Simulation summary

With PET-OMat-S (machine-learned potential), we obtain for CuNiMg (space group Imma, orthorhombic) a lowest zone-center optical phonon frequency (negative if imaginary) of 103.1 1/cm.
Calculations on Ag2Al2SSe3 (space group C2) with DFT (PBEsol) yield a me* of 0.15 m_e.
Calculations on Cd3Hg3Se2Te2S2 (space group Cm) with DFT (r2SCAN) yield a mean nearest-neighbour (NN) distance of tellurium for a coordination number of 4 of 2.814 angstrom and a mean nearest-neighbour (NN) distance of sulfur for a coordination number of 4 of 2.588 angstrom.
Calculations on HgZr2I2Br2 (space group C2/m, monoclinic) with DFT (PBEsol) (remark: doubtful) yield a one-third of the trace of the high-frequency dielectric tensor of 10.89 and an orientationally averaged refractive index in the long-wavelength limit of 3.300.
With DFT (r2SCAN), we obtain for Ru2Si (space group P-62m, hexagonal) a V/N of 13.4 Å3/atom.
With HSE03, we obtain for Ni2AgZn (space group P4/mmm) a calculated bandgap of 0.00 eV.
Calculations on BiLu2Te (space group C2/m, monoclinic) with DFT (PBEsol) yield a calculated bandgap of 0.00 eV.
With DFT (r2SCAN), we obtain for Al3Ga2In2As7 (space group R3m, rhombohedral) an a of 4.098 angstrom, a lattice parameter c of 70.42 angstrom, a density of 4.741 g/cm^3 and a nearest-neighbor distance averaged over all atoms of 2.476 angstrom.
With r²SCAN-L, we obtain for RhCu2Al3 (space group P4/mmm) a density of states within about 0.2 eV of the Fermi energy of 0.353 states/eV per atom.
With GFN1-xTB (tight binding), we obtain for Sn2Si3 (space group Imm2, orthorhombic) (at 3 GPa) a V/N of 25.0 Å3/atom.
Calculations on Zn3Cd3Te5Se (space group Cm, monoclinic) with SCAN0 yield a calculated bandgap of 2.10 eV.
Calculations on ZnCu2Sc3 (space group P4/mmm, tetragonal) (uniaxial strain ∥ [110]: -0.5%) with DFT (r2SCAN) yield an a of 3.244 angstrom, a lattice parameter c of 9.934 angstrom, a density of 5.201 g/cm^3, a nearest-neighbor distance averaged over all atoms of 2.804 angstrom, a minimum first-shell coordination distance d_min of Cu of 2.783 angstrom and a longest Cu bond length in the first coordination shell of 2.829 angstrom.
Calculations on Ga2Zn2Y (space group I4/mmm, tetragonal) with DFT (r2SCAN) yield a lowest zone-center optical phonon frequency (negative if imaginary) of 76.07 1/cm.
Calculations on Sn2PbSi (space group I-42d) (+2% uniaxial strain along [110]) with MACE-MPA-0 (machine-learned potential) (remark: without LO-TO splitting) yield a highest-frequency Γ mode without LO–TO splitting of 246 1/cm.
With DFT (r2SCAN), we obtain for Ru6GeSi2 (space group P-6) a density of states within about 0.2 eV of the Fermi energy of 0.646 states/eV per atom.
Calculations on In2K3I5 (space group I4/mmm, tetragonal) with DFT (PBEsol) yield a lowest zone-center optical phonon frequency (negative if imaginary) of 12.14 1/cm, a one-third of the trace of the high-frequency dielectric tensor of 4.829 and an orientationally averaged refractive index in the long-wavelength limit of 2.198.
Calculations on Al3Ga2InAs6 (space group P3m1, trigonal) (+3% equibiaxial strain in (0001)) with PET-OMAD-S+D3(BJ) (machine-learned potential) yield a strain-induced change in total energy of 18.17 meV/atom and an average in-plane stress (tensile positive) of 3.994 GPa.
Calculations on SiSn (space group P3m1, trigonal) (+1.2% equibiaxial strain in (10-10)) with GFN1-xTB (tight binding) yield a V/N of 27.3 Å3/atom.
Calculations on MgZn2O3 (space group P3m1) with rSCAN (remark: doubtful) yield a harmonic mean of the directional hole effective masses of 0.759 m_e.
Calculations on In5NiTi (space group P4/mmm, tetragonal) with PET-OMat-S (machine-learned potential) (remark: without LO-TO splitting) yield a highest-frequency Γ mode without LO–TO splitting of 184 1/cm.
Calculations on Au2AgCaBa (space group I-4m2, tetragonal) with DFT (PBEsol) yield a V/N of 25.8 Å3/atom.
With DFT (PBEsol), we obtain for ZnCaGe (space group P63/mmc, hexagonal) (remark: doubtful) an intrinsic resistivity at 300 K of 67.0 μΩ cm.
With rVV10, we obtain for Sn3ZrTeSe7 (space group Pm, monoclinic) a mean nearest-neighbour (NN) distance of selenium for a coordination number of 3 of 2.789 angstrom and a mean nearest-neighbour (NN) distance of tellurium for a coordination number of 3 of 2.985 angstrom.
Calculations on PNO2F6 (space group Cmmm) with PBEsol+D3 (remark: doubtful: it relaxed to a cell whose proportions differ from the given one's by over 8%; without LO-TO splitting) yield a highest-frequency Γ mode without LO–TO splitting of 2365 1/cm.
Calculations on HfSc2Mn3Ge3 (space group Amm2) with PET-OMat-S (machine-learned potential) yield a Hill-averaged shear modulus GH of 67.03 GPa, a polycrystalline Young's modulus (Hill) of 166.8 GPa, a highest zone-center phonon frequency of the computed cell of 294.2 1/cm, a ΔH_mix relative to ScMnGe (P-62m) and HfMnGe (P-62m) of -1.222 meV/atom, a Voigt-Reuss-Hill Poisson ratio ν_VRH of 0.244 and a longitudinal acoustic velocity (polycrystalline average) of 5.176 km s⁻¹.
Calculations on InSb3N2As2 (space group P3m1, trigonal) with DFT (r2SCAN) (remark: without LO-TO splitting) yield a highest-frequency Γ mode without LO–TO splitting of 547 1/cm.
With hybrid DFT (HSE06), we obtain for Ga2At3 (space group I41/amd, tetragonal) (+1.5% equibiaxial strain in (110)) a strain-induced change in total energy of 1.261 meV/atom and an average in-plane stress (tensile positive) of 0.347 GPa.
Calculations on Ga2AlInO6 (space group Cm, monoclinic) with DFT-LDA yield a V/N of 10.9 Å3/atom.
Calculations on ScRhCuSi (space group F-43m) with DFT-LDA yield a density of states within about 0.2 eV of the Fermi energy of 0.523 states/eV per atom and an avg. Fermi velocity vF of 4.337 10⁵ m/s.
With hybrid DFT (HSE06), we obtain for Zn3Rh2La (space group P6/mmm, hexagonal) (remark: without LO-TO splitting) a highest-frequency Γ mode without LO–TO splitting of 236 1/cm.
In the lab, Bi2O3 (monoclinic, P21/c) shows a refractive index of 2.45 (at 589 nm, only one index listed). Calculations on Bi2O3 (space group Fdd2, orthorhombic) with DFT (PBEsol) yield a lowest zone-center optical phonon frequency (negative if imaginary) of 15.85 1/cm, a one-third of the trace of the high-frequency dielectric tensor of 5.089 and an orientationally averaged refractive index in the long-wavelength limit of 2.256.
Calculations on Pd2YLaMg2Si4 (space group C222, orthorhombic) with LAK (remark: doubtful: it includes the strain energy of another functional's geometry) yield an E_form of -0.69 eV atom⁻¹.